Calculated properties

Crystal; Symmetry; Method; Calculated band gap [eV]; experiment
InGaSb2; P3m1; rSCAN; 0.00; Ga0.5In0.5Sb (alloy, F-43m): band gap 0.34 eV
C2 Nb1 Ta1; Pmma, no. 51; DFT (PBE); 0.00; -